Calculated properties

Q: What does PBE0-D3(BJ)/SMD//B3LYP-D4 give for the aqueous cleavage of the Si-O bond of Si(OSi(OH)3)2(OH)-OSi(OH)3 (a cluster model of SiO2) by OH⁻ (3 additional explicit water molecules, 1 M etchant, associative mechanism) (remark: this method missed its lab check; the change with temperature is unreliable)?
A: The log10 of the Eyring rate constant per bond (s⁻¹) at 80 °C and 1 M etchant is 1.8.

Task: estimate the r2SCAN-D4/SMD//B3LYP-D4 result for the oxidation of the Si–H bond in Si(OH)F$_{2}$-H by H$_{2}$O$_{2}$ in aqueous solution (microsolvated by 3 additional H2O, c(etchant) = 1 mol/L, oxidation in multiple steps) (remark: this method missed its lab check; the change with temperature is unreliable).
Answer: log10 of the Eyring rate constant per bond (s⁻¹) at 80 °C and 1 M etchant 4.1

Q: What does LC-ωPBE-D3(BJ)/SMD//B3LYP-D4 give for Si–O bond cleavage in Si(OSiH$_{3}$)(OH)$_{2}$-OSiH$_{3}$ (a cluster model of SiO$_{2}$) by H$_{3}$PO$_{4}$ together with H$_{3}$O⁺ in aqueous solution (1 M pre-complexed etchant, +3 explicit H2O, associative route) (remark: this method missed its lab check; the change with temperature is unreliable)?
A: The base-10 logarithm of the per-bond Eyring rate in s⁻¹ at 80 °C and a pre-associated etchant concentration of 1 mol L⁻¹ is 1.7 and the base-10 logarithm of the per-bond Eyring rate in s⁻¹ at 160 °C and a pre-associated etchant concentration of 1 mol L⁻¹ is 1.8.

Q: What does ωB97M-V/C-PCM//B3LYP-D4 give for OH⁻-mediated Si–O bond scission in the SiO$_{2}$ model cluster SiF$_{3}$-OSiH$_{3}$ in water (3 additional explicit water molecules, 1 M etchant, associative mechanism) (remark: this method missed its lab check; the change with temperature is unreliable)?
A: The log10 of the Eyring rate constant per bond (s⁻¹) at 80 °C and 1 M etchant is 2.7.

Q: What does PBE0-D3(BJ)/SMD//B3LYP-D4 give for HF$_{2}$⁻-mediated Si–O bond scission in the SiO$_{2}$ model cluster Si(OH)$_{2}$F-OSiH$_{3}$ in water (3 additional explicit water molecules, 1 M etchant, associative mechanism) (remark: this method missed its lab check; the change with temperature is unreliable)?
A: The log10 of the Eyring rate constant per bond (s⁻¹) at 80 °C and 1 M etchant is 4.8.

Q: What does PBE0-D3(BJ)/SMD//B3LYP-D4 give for the aqueous cleavage of the Si-O bond of Si(OH)3-OAl(OH)3⁻ (a cluster model of a silicate of Al) by HF (3 additional explicit water molecules, 1 M etchant, associative mechanism) (remark: this method missed its lab check; the change with temperature is unreliable; the metal has fewer neighbors than in many solids, so may react far more easily than its film; the metal may hold too few waters; forms with a further bridge, which can be much lower, were left out)?
A: The log10 of the Eyring rate constant per bond (s⁻¹) at 80 °C and 1 M etchant is 2.7.

Q: What does LC-ωPBE-D3(BJ)/SMD//B3LYP-D4 give for the cleavage by aqueous HF of the Zr–N bond in a ZrF$_{3}$-NHZr(OH)$_{3}$ cluster modeling the oxidized surface of zirconium nitride (microsolvated by 3 extra waters, 1 mol/L etchant, metal binds the entering ligand first) (remark: this method missed its lab check; the change with temperature is unreliable; the metal has fewer neighbors than in many solids, so may react far more easily than its film; the metal may hold too few waters; ωB97M-V's barriers on metals are below measured ones; forms with a further bridge, which can be much lower, were left out)?
A: The log10 of the Eyring rate constant per bond (s⁻¹) at 80 °C and 1 M etchant is 3.3.

Task: estimate the r2SCAN-D4/SMD//B3LYP-D4 result for the silicon nitride wet-etch step in which aqueous F⁻ with NH$_{4}$⁺ breaks the Si-N bond of the model cluster Si(NH$_{2}$)$_{2}$F-NHSiH$_{3}$ (1 M pre-complexed etchant, +3 explicit H2O, associative route) (remark: this method missed its lab check; the change with temperature is unreliable; probably overstates the barrier, as another protonated group would leave first; ωB97M-V's Si-N barriers are far below those from measured etch rates).
Answer: base-10 logarithm of the per-bond Eyring rate in s⁻¹ at 80 °C and a pre-associated etchant concentration of 1 mol L⁻¹ 7.1

Q: What does LC-ωPBE-D3(BJ)/SMD//B3LYP-D4 give for the bond-cleaving attack of HF, accompanied by HCl, on the Si–N bond of the Si3N4 cluster model Si(OH)$_{3}$-NHSiH$_{3}$ in water (1 M pre-complexed etchant, +3 explicit H2O, associative route) (remark: this method missed its lab check; the change with temperature is unreliable; ωB97M-V's Si-N barriers are far below those from measured etch rates)?
A: The base-10 logarithm of the per-bond Eyring rate in s⁻¹ at 80 °C and a pre-associated etchant concentration of 1 mol L⁻¹ is 7.3.

Task: estimate the r2SCAN-D4/SMD//B3LYP-D4 result for H$_{3}$PO$_{4}$-assisted hydrolysis of the Si–N bond in the SiCN cluster model Si(OH)$_{3}$-NHCH$_{3}$ in aqueous solution (3 additional explicit water molecules, 1 M etchant, associative mechanism) (remark: this method missed its lab check; the change with temperature is unreliable; ωB97M-V's Si-N barriers are far below those from measured etch rates).
Answer: log10 of the Eyring rate constant per bond (s⁻¹) at 80 °C and 1 M etchant 7.3 and log10 of the Eyring rate constant per bond (s⁻¹) at 160 °C and 1 M etchant 8.3

Q: What does r2SCAN-D4/SMD//B3LYP-D4 give for the aqueous cleavage of the Hf-O bond of Hf(OH)3-OTi(OH)3 (a cluster model of doped or mixed HfO2) by acid hydrolysis with H3O⁺ (3 additional explicit water molecules, 1 M etchant, hydrolysis) (remark: this method missed its lab check; the change with temperature is unreliable; the metal has fewer neighbors than in many solids, so may react far more easily than its film; the metal may hold too few waters; ωB97M-V's barriers on metals are below measured ones; forms with a further bridge, which can be much lower, were left out)?
A: The log10 of the Eyring rate constant per bond (s⁻¹) at 80 °C and 1 M etchant is 2.3 and the log10 of the Eyring rate constant per bond (s⁻¹) at 160 °C and 1 M etchant is 4.1.

Task: estimate the ωB97M-V/C-PCM//B3LYP-D4 result for Si–N scission by HF$_{2}$⁻(aq) at Si(OH)$_{2}$-NH in cyclo-Si(OH)$_{2}$NH(SiH$_{2}$NH)$_{2}$ (Si3N4 cluster model) (3 additional explicit water molecules, 1 M etchant, associative mechanism) (remark: this method missed its lab check; the change with temperature is unreliable; ωB97M-V's Si-N barriers are far below those from measured etch rates).
Answer: log10 of the Eyring rate constant per bond (s⁻¹) at 80 °C and 1 M etchant 1.3

Task: estimate the PBE0-D3(BJ)/SMD//B3LYP-D4 result for the wet-etch reaction in which aqueous F⁻ breaks the Si-Si bond of silicon modeled as a Si(SiH$_{3}$)(OH)$_{2}$-SiH$_{3}$ cluster (3 additional explicit water molecules, 1 M etchant, associative mechanism) (remark: this method missed its lab check; the change with temperature is unreliable).
Answer: log10 of the Eyring rate constant per bond (s⁻¹) at 80 °C and 1 M etchant 4.0

Q: What does LC-ωPBE-D3(BJ)/SMD//B3LYP-D4 give for the aqueous cleavage of the Si-C bond of Si(OH)3-CH=CH2 (a cluster model of a low-k film, as made or after a plasma) by HF (3 additional explicit water molecules, 1 M etchant, associative mechanism) (remark: this method missed its lab check; the change with temperature is unreliable)?
A: The log10 of the Eyring rate constant per bond (s⁻¹) at 80 °C and 1 M etchant is -9.6.

Q: What does PBE0-D3(BJ)/SMD//B3LYP-D4 give for the aqueous cleavage of the Al-O bond of [AlF2(H2O)3-OH2]⁺ by water (water ligand exchange in neat water with 3 additional explicit waters) (remark: this method missed its lab check; the change with temperature is unreliable; ωB97M-V's barriers on metals are below measured ones)?
A: The base-10 logarithm of the per-bond Eyring rate (s⁻¹) in neat water at 80 °C is 8.4 and the base-10 logarithm of the per-bond Eyring rate (s⁻¹) in neat water at 160 °C is 7.7.

Task: estimate the r2SCAN-D4/SMD//B3LYP-D4 result for Ge–O bond cleavage in Ge(OH)$_{2}$F-OSiH$_{3}$ (a cluster model of SiGe oxide) by aqueous HF$_{2}$⁻ (3 additional explicit water molecules, 1 M etchant, associative mechanism) (remark: this method missed its lab check; the change with temperature is unreliable).
Answer: log10 of the Eyring rate constant per bond (s⁻¹) at 80 °C and 1 M etchant 8.3